First-principles data

When a (11-20) slab of Hg2La (space group P6/mmm) (thickness t = 10.0 Å) is calculated with rev-vdW-DF2 (remark: doubtful: it includes the strain energy of another functional's geometry), the γ_surf is 0.96 J/m².
We ran PET-MAD-S 1.6 (machine-learned potential) on a (100) slab of Ga4Ca (space group I4/mmm) (thickness t = 13.0 Å) and found that its γ_surf is 0.75 J/m².
When a (010) slab of SrTeO4 (space group P2/c) (thickness t = 12.1 Å) is calculated with PBEsol+D3(BJ) (remark: doubtful: it includes the strain energy of another functional's geometry), the γ_surf is 0.79 J/m².
We ran HISS on a (010) slab of Ir5V (space group Cmmm) (thickness t = 11.4 Å) (remark: doubtful: it includes the strain energy of another functional's geometry) and found that its γ_surf is 3.28 J/m².
We ran DFT-LDA on the (110) surface of β-cristobalite-type GeO2 (space group I-42d) (7.2 Å film) (remark: doubtful: it includes the strain energy of another functional's geometry) and found that its γ_surf is 1.63 J/m².
We ran DFT (PBEsol) on a (100) slab of TiNaK2OF5 (space group I4mm) (thickness t = 8.8 Å) and found that its γ_surf is 0.39 J/m².
We ran r2SCAN meta-GGA on a (100) slab of α-V2O5 (thickness t = 8.8 Å) and found that its γ_surf is 0.76 J/m².
We ran MACE-MPA-0 (machine-learned potential) on a (100) slab of IrFe2 (space group C2/m) (thickness t = 12.5 Å) and found that its γ_surf is 2.68 J/m².
When a (100) slab of Sn2Ag8Mg (space group C2/m) (thickness t = 14.6 Å) is calculated with DFT (PBEsol), the γ_surf is 0.80 J/m².
We ran DFT-LDA on a (101) slab of HfO2 (space group P42/nmc) (thickness t = 8.8 Å) (remark: doubtful: it includes the strain energy of another functional's geometry) and found that its γ_surf is 1.60 J/m².
We ran HSE06 hybrid DFT on the (001) surface of Sr2CdO3 (space group Immm) (10.4 Å film) and found that its γ_surf is 1.10 J/m².
We ran DFT (PBEsol) on the (110) surface of RhPt5Pd4 (space group P4/mmm) (3.9 Å film) and found that its γ_surf is 2.20 J/m².
We ran DFT (PBEsol) on a (11-20) slab of hexagonal VSi2 (thickness t = 5.3 Å) and found that its γ_surf is 2.50 J/m².
We ran HSE06 hybrid DFT on a (100) slab of WTiO3 (space group C2/m) (thickness t = 5.2 Å) (remark: doubtful: it includes the strain energy of another functional's geometry) and found that its γ_surf is 1.24 J/m².
We ran GAM on a (001) slab of BiSn2Ag (space group Cmcm) (thickness t = 4.3 Å) (remark: doubtful: it includes the strain energy of another functional's geometry) and found that its γ_surf is 0.21 J/m².
We ran DFT (PBEsol) on a (100) slab of Pd2Sc2Ca (space group P4/mbm) (thickness t = 11.7 Å) and found that its γ_surf is 1.22 J/m².
When a (110) slab of Ir2NbYSb2 (space group Pmn21) (thickness t = 8.0 Å) is calculated with rVV10 (remark: doubtful: it includes the strain energy of another functional's geometry), the γ_surf is 1.80 J/m².
We ran DFT (PBEsol) on a (010) slab of HgCu2SiS3Se (space group Cm) (thickness t = 15.5 Å) and found that its γ_surf is 0.51 J/m².
When a (10-11) slab of Zn2Ir3 (space group R-3m) (thickness t = 9.4 Å) is calculated with r2SCAN meta-GGA (remark: doubtful: it includes the strain energy of another functional's geometry), the γ_surf is 2.34 J/m².
When a (110) slab of YKFr2Br6 (space group Fm-3m) (thickness t = 12.4 Å) is calculated with HSE06 hybrid DFT, the γ_surf is 0.13 J/m².
We ran rev-vdW-DF2 on a (110) slab of CuPdIrTi (space group F-43m) (thickness t = 4.3 Å) (remark: doubtful: it includes the strain energy of another functional's geometry) and found that its γ_surf is 2.08 J/m².
We ran MS-PBEl on a (001) slab of Ni4CaSi6 (space group I-42m) (thickness t = 12.6 Å) (remark: doubtful: it includes the strain energy of another functional's geometry) and found that its γ_surf is 1.01 J/m².
We ran rev-vdW-DF2 on the (010) surface of WIrO4 (space group Cmmm) (13.4 Å film) (remark: doubtful: it includes the strain energy of another functional's geometry) and found that its γ_surf is 1.13 J/m².
We ran HSE06 hybrid DFT on a (100) slab of Zn5Pd6Fe (space group C2/m) (thickness t = 19.6 Å) (remark: doubtful: it includes the strain energy of another functional's geometry) and found that its γ_surf is 1.26 J/m².
We ran DFT (PBEsol) on a (001) slab of MoTiSi4 (space group C2/m) (thickness t = 21.2 Å) and found that its γ_surf is 1.43 J/m².
We ran DFT-LDA on a (100) slab of CuTiGeSi (space group P4/nmm) (thickness t = 7.2 Å) (remark: doubtful: it includes the strain energy of another functional's geometry) and found that its γ_surf is 2.21 J/m².
When a (110) slab of AlY (space group Pm-3m) (thickness t = 12.6 Å) is calculated with vdW-DF3-opt1 (remark: doubtful: it includes the strain energy of another functional's geometry), the γ_surf is 1.30 J/m².
When a (101) slab of Pd2Nb3 (space group I4/mmm) (thickness t = 5.5 Å) is calculated with HSE06 hybrid DFT (remark: doubtful: it includes the strain energy of another functional's geometry), the γ_surf is 2.27 J/m².
We ran DFT-LDA on a (110) slab of PdMoV2 (space group P4/mmm) (thickness t = 10.8 Å) (remark: doubtful: it includes the strain energy of another functional's geometry) and found that its γ_surf is 2.47 J/m².
We ran DFT-LDA on a (100) slab of SrTe3 (space group P-421m) (thickness t = 15.5 Å) (remark: doubtful: it includes the strain energy of another functional's geometry) and found that its γ_surf is 0.28 J/m².
We ran DFT (PBEsol) on the (100) surface of VPd (space group P4/nmm) (18.3 Å film) and found that its γ_surf is 2.35 J/m².
We ran r2SCAN meta-GGA on a (100) slab of MoTa3 (space group C2/m) (thickness t = 9.2 Å) and found that its γ_surf is 2.68 J/m².